- HfZrO4 [Pc], Y on the Hf site complexed with La on the Zr site (YHf–LaZr), polar orthorhombic phase, Hf and Zr in alternate (001) planes, charge -1, spin 1/2, about C1 symmetry, nucleus: Hf with 7 O at 2.01 to 2.34 Å, 2.06 Å from the atom with the most spin: HSE06 (remark: this charge is never the stable one; the isotropic part lacks core polarization) ¹⁷⁷Hf isotropic hyperfine parameter a_iso -25.0 MHz, ¹⁷⁷Hf dipolar HFC A_dip (A∥ = A_iso + 2A_dip) -1.04 MHz